rev-vdW-DF2 gives Al(Me-amd)I adsorbed on Al/Rh-terminated RhAl(110) (Me-amd: N,N'-dimethylacetamidinate) (remark: a pose with a barely broken bond is lower; some starts fell apart, so it may be short-lived) a q_Bader(ads) of 0.70 e, a change in work function due to adsorption of one adsorbate per 1.01 nm² of -1.43 eV and an upper end of the adsorbate's harmonic vibrational spectrum of 3053 cm-1.
r²SCAN+rVV10 predicts that a free-standing (001) film of 4 cation layers cut from polar orthorhombic (Pca21) Hf0.5Zr0.5O2 (polar axis c, Hf and Zr in alternate planes, with 2 × (O replaced by 2 F) on each face per 26 Å² cell, faces named by its polarization as cut) (remark: not checked against measurements; the film left that phase as it relaxed, and what it became depends on the search) has a slab excess energy over the bulk crystal and isolated HF and H2O at 0 K, divided by the combined area of both faces of -1.436 J/m^2, an energy with respect to the bulk monoclinic (P21/c) phase and isolated HF and H2O molecules at 0 K of -553.2 meV per cation and an E_vac at the face with positive polarisation charge referenced to E_vac at the face with negative polarisation charge of 0.00 eV.